Calculated properties

Ag2SeCl [P21/c] was studied in r²SCAN with spin–orbit coupling, where its r2SCAN gap with the coupling equals 0.79 eV.